With DFT (PBEsol), we obtain for the band of the antisymmetric Ir-C stretch of CH bonded to two C and Ir (mixed with the skeletal bend at CH bonded to two C and Ir; rock of CH2 bonded to two C; the higher in wavenumber of 2 such; 2 modes per cell) at the reacting site after the step O-H* + Ir(EtCp)(cod) → O-Ir(cod)* + EtCpH (cod = 1,5-cyclooctadiene) on α-cristobalite SiO2(101) with 4.9 single silanols per nm² (1.6 nm² cell) (remark: another conformer than in r2SCAN+rVV10; the product may have lower forms) a ⟨d⟩ of the stretching bonds of 2.066 Å.